Compound & Symmetry & Case & Functional & Remark & Result \\
\hline
amorphous indium gallium oxide with an atomic In:Ga ratio of 3:1 & - & O atom (of those within 4 Å) whose 1s level changes most at an O vacancy (charge +2) & r2SCAN with a full core hole & such values missed their lab check; a learned potential made the glass; some sites include a lasting rearrangement of the glass & photon energy at which the O K-edge absorption cross-section rises to 0.25 Mb (mean of 16 sites, 1 eV broadening, calibrated on the experimental ZnO peak) 531.69 eV; lowest site-resolved O K-edge NEXAFS onset (16 sites, threshold of 0.25 Mb, spectra broadened by 1 eV and calibrated to the experimental peak of ZnO) 530.75 eV; 16-site maximum of the O K-shell photoabsorption threshold E_th (0.25 Mb crossing, 1 eV smearing, calibrated to the experimental ZnO peak position) 532.43 eV; standard deviation (1σ) of the O K-edge absorption onset over 16 sites 0.44 eV; ⟨E_onset⟩ of O K-edge XAS over the 5 sites bound to 2 In and 1 Ga (σ = 0.25 Mb, 1 eV smearing, energy scale set by the measured ZnO peak) 531.79 eV; ⟨E_onset⟩ of O K-edge XAS over the 4 sites bound to 3 In and 1 Ga (σ = 0.25 Mb, 1 eV smearing, energy scale set by the measured ZnO peak) 531.91 eV \\
a-Al2O3 with a surface OH coverage of 7.2 per nm² & - & benzoic acid adsorbed, 1.11 nm² cell & HSE06-D3(BJ)//r2SCAN+rVV10 & not checked against measurements; includes a surface proton's move; one patch of a glass that a learned potential made; the slab has a lower form & molecular ΔE_ads (negative for binding) -1.62 eV \\
gas-phase reaction W(OEt)6 → W(OH)(OEt)5 + C2H4 & - & - & ωB97M(2)//PBE0-D3(BJ) & not checked against measurements & ΔH^‡(298 K), single step 251.3 kJ mol⁻¹ \\
a-HfO2/a-SiO2 stack & - & O atom (bonded to 3 Hf at 2.02 to 2.11 Å; 2.0 Å from the defect's centre; 3.4 Å into the amorphous HfO2 from the interface) at an O vacancy (charge +1; spin moment 1 μB; 2.7 Å into the amorphous HfO2 from the interface) in a stack & HSE & one small model of the interface; includes a wider rearrangement of the stack & q_O (IAO, ground state) -0.73 e \\
a-InGaZnO4 (cooling rate 270 K/ps) & - & O atom (bonded to 1 Ga and 3 Zn; 2.69 Å from the defect) at interstitial H (charge +1; as a hydroxyl; nearest metals Ga at 2.3 Å, Zn at 2.5 Å, Zn at 2.7 Å, In at 2.8 Å and In at 3.5 Å) & LAK on r2SCAN geometries & such values missed their lab check; a learned potential made the glass; includes a lasting rearrangement of the glass & ¹⁷O quadrupolar coupling constant C_Q -2.18 MHz \\
Pbcn SnO2 (001) slab model (α-PbO2 prototype, 5 cation layers, no substrate) & - & indexed on a 4.7 × 5.7 × 5.2 Å cell, bare & r2SCAN+rVV10 & not checked against measurements & mean metal–ligand bond distance ⟨d⟩ in metal layer 1 numbered from the surface and averaged over the two faces 2.042 Å; mean metal–ligand bond distance ⟨d⟩ in metal layer 2 numbered from the surface and averaged over the two faces 2.063 Å; mean metal–ligand bond distance ⟨d⟩ in metal layer 3 numbered from the surface and averaged over the two faces 2.061 Å \\
CH3CCH2 adsorbed on the Al-terminated (110) surface of γ-TiAl & - & - & r2SCAN+rVV10//rev-vdW-DF2 & the same calculation in rev-vdW-DF2 missed its lab check; the slab's lower magnetic state isn't used & formation energy with CH4(g) and H2(g) as reference states 2.86 eV \\
Mo_2 cluster adsorbed on Cu(100) & - & lowest form found, unreacted with the surface & RPBE & the same calculation in r2SCAN+rVV10 missed its lab check & island binding energy per atom with respect to well-separated adatoms (> 0 if bound) 1.37 eV; detachment energy of one atom to an isolated adatom 2.73 eV; per-atom energy with the bulk metal as zero 2.11 eV; cohesive energy per atom of the adsorbed cluster, including its bonding to the surface, vs. free atoms (positive = bound) 3.54 eV \\
rutile-phase TiO2 doped substitutionally with 1 Mg in place of Ti and interstitially with 2 H per 16 formula units & - & lowest arrangement found, stress-free, space group P-1 & LDA & not checked against measurements; the rutile cell can't hold a distortion that may lower it & calculated band gap 2.1 eV \\
CO on the 2×1 reconstructed Si(100) surface terminated by one H per dimer atom & - & coverage 0.85 per nm², intact & r2SCAN+rVV10 & at best metastable, as a reacted form is lower in r2SCAN+rVV10 & shortest adsorbate-surface C(ads)···Si(surf) contact (non-bonded) 3.56 Å; largest Δr(C–O) upon adsorption 0.001 Å \\
gas-phase reaction HfBr(OMe)3 → Hf(OMe)3 + Br & - & - & CCSD(T)//PBE0-D3(BJ) & not checked against measurements & bond dissociation enthalpy (BDE) at 298 K 455.9 kJ mol⁻¹ \\
pair of neutral P and Zn atoms in vacuum & - & lowest electronic state found, relative to the separate atoms & scalar-relativistic LDA & not checked against measurements & energy relative to the separated atoms at R = 0.2 Å 8546.9 eV; energy relative to the separated atoms at R = 0.25 Å 5345.5 eV; energy relative to the separated atoms at R = 0.3 Å 3485.4 eV; energy relative to the separated atoms at R = 0.35 Å 2341.2 eV; energy relative to the separated atoms at R = 0.4 Å 1626.7 eV; energy relative to the separated atoms at R = 0.45 Å 1171.3 eV \\
CH2CC(a) → CH2C(a) + C(a), Al3Ti(110), Al termination & - & - & harmonic transition-state theory on optB88-vdW//rev-vdW-DF2 & the same calculation in rev-vdW-DF2 missed its lab check on barriers; the saddle has no imaginary mode on a rigid slab & log10 k_f(200 °C) in s⁻¹ 2.6; log10 k_f(300 °C) in s⁻¹ 4.4; log10 k_f(400 °C) in s⁻¹ 5.6; lg(k_rev/s⁻¹) at 300 °C, site-normalised, unit coverages 8.0 \\
amorphous In-Zn oxide (In:Zn = 1:5) & - & O atom (bonded to 2 In and 2 Zn; 3.76 Å from the defect) at interstitial H (charge +1; as a hydroxyl; nearest metals Zn at 2.3 Å, Zn at 2.4 Å, Zn at 2.4 Å, Zn at 2.5 Å and Zn at 2.9 Å) & r²SCAN & such values missed their lab check; a learned potential made the glass; includes a lasting rearrangement of the glass & ¹⁷O quadrupolar coupling constant C_Q -2.52 MHz; asymmetry parameter η of the electric field gradient tensor 0.37 \\
Ru & P63/mmc, hexagonal & Ta_Ru at the unstable stacking fault along the 1/3[1-100] slip path on (0001) & r²SCAN & not checked against measurements & ΔE_seg (site adjacent to the fault plane, nearest position, negative = segregation favored) -0.361 eV; Δγ per 1% of sites (dilute random solution estimate) -18.3 mJ/m² \\
gas-phase reaction GaH3 + H2O → GaH2(OH) + H2 & - & - & r2SCAN-D4//PBE0-D3(BJ) & not checked against measurements; the barrier from the reactants' complex may be much higher & enthalpy of activation, ΔH‡, at T = 298 K for a single step, with separated reactants as the zero of enthalpy 23.2 kJ mol⁻¹ \\
CH2CNH adsorbed on the Ni/Si-terminated NiSi(111) surface & - & - & rev-vdW-DF2 & this method missed its lab check & adsorption energy E_ads (negative = bound) -2.66 eV; formation energy taking CH4(g), NH3(g) and H2(g) as reference states 1.65 eV \\
gas-phase reaction AsH2(OiPr) → AsH2 + OiPr & - & - & CCSD(T)//PBE0-D3(BJ) & not checked against measurements & bond dissociation enthalpy (BDE) at 298 K 283.6 kJ mol⁻¹ \\
H2/Rh(111) with 2.5 acac nm⁻² preadsorbed & - & 1.57 nm² cell, acac: acetylacetonate & rev-vdW-DF2 & - & total net Bader charge summed over the adsorbate atoms 0.04 e; adsorption-induced work function change -0.04 eV; largest harmonic frequency of the adsorbed species 2482 cm⁻¹ \\
amorphous mixed oxide of indium, gallium and zinc in the atomic proportions 2:1:1 & - & In atom (with a share of the trapped electrons; neighbours O at 2.05, 2.12 and 2.16 Å; nearest metal Ga at 2.69 Å; 1.92 Å from the defect) at an O vacancy (charge 0; the missing O was bonded to 1 In, 1 Ga and 1 Zn; nearest metals Ga at 1.5 Å, In at 1.9 Å, Zn at 2.5 Å, Ga at 3.4 Å and Zn at 3.5 Å) & LAK on r2SCAN geometries & such values missed their lab check, which had only other elements; a learned potential made the glass; the sign means little, as η is near 1 & ¹¹⁵In nuclear quadrupole coupling constant (C_Q) -191 MHz; asymmetry parameter η of the electric field gradient tensor 0.95 \\
near-interface N dangling bond back-bonded to three Ga for SiO2 on polar GaN faces & - & 0.9 Å into the GaN from interface 2, the N face, (000-1), of GaN against SiO2, total charge 0, reaction: N• + H2 → N-H + H & r²SCAN & one path at one site in one model; a higher saddle may be missing; not checked against measurements & E_a,fwd 1.11 eV; activation energy for the reverse reaction, E_a,r 1.46 eV \\
surface dissociation of OH* to H* + O* on Ir(111) precovered by oxygen (9.7 atoms nm⁻²) & - & 1.03 nm² cell & rev-vdW-DF2 & this method missed its lab check on clean surfaces' barriers; the barrier may be too high, as the path starts above the reactants' lowest state; the layer rearranges into a higher form than its reference, and a lower one may exist; the search may have missed a lower arrangement of the layer & coverage-induced shift of the transition-state energy from its clean-surface value, both relative to the gas phase 1.25 eV \\
gas-phase dissociative ionization e⁻ + InHMeCl → InHCl + CH3⁺ + 2 e⁻ & - & - & CCSD(T)//ωB97X-D3(BJ) & not checked against measurements & thermochemical threshold at 0 K 12.51 eV \\
gaseous CrH2 & - & name: chromium dihydride & ωB97M-V//ωB97X-D3(BJ) & - & anion relaxation energy (E_relaxed − E_neutral geometry) -0.76 eV \\